First-principles data

[Cr(C$_{2}$H$_{3}$N$_{3}$)$_{2}$(H$_{2}$O)$_{4}$]3+ cation in aqueous media, octahedral, quartet, ligand bound by 2 ring N, protonated at ring N ×2; ligand, in any protonation state: 1,2,4-triazole by B3LYP-D4/C-PCM with 12 explicit outer waters => mean bond length from Cr to the ligand's ring N 2.042 Å, mean bond length from Cr to water 1.998 Å, number of hydrogen bonds donated to the outer waters 9, number of hydrogen bonds accepted from the outer waters 1